{"compound": "carbon on the oxygen site with added hydrogen near the interface of a-HfO2 on a-InGaZn4O7", "system": "in the amorphous HfO2, 0.2 Å away from interface 1", "method": "r2SCAN", "remark": "one site in one model; one charge is only metastable; the glass itself may hold the carrier; the passivant doesn't stay bonded at the defect; includes a wider rearrangement of the stack; its depth differs with its charge; the same calculation in HSE06 missed its lab check", "transition level above valence band of amorphous InGaZn4O7 (+1/-1) [eV]": 2.07}